DFT results

| crystal | system | functional | remark | ionisation energy I from bulk Ev (mean of top and bottom faces) [eV] |
|---|---|---|---|---|
| a free-standing (001) film of 6 cation layers cut from tetragonal (P42/nmc) Hf0.5Zr0.5O2 | indexed on a 3.6 × 3.6 × 5.2 Å cell, Hf and Zr in alternate planes, with 2 × (O replaced by 2 F) on each face per 26 Å² cell | r2SCAN+rVV10 | the same calculation in HSE06 missed its lab check; it may have no barrier to the lower form; only metastable; the k-mesh can miss a band edge | 8.72 |